{"formula": "Sn2TeI2", "sg": "R-3m", "xc": "HSE06+D3", "volume per atom [Å^3/atom]": 35.5}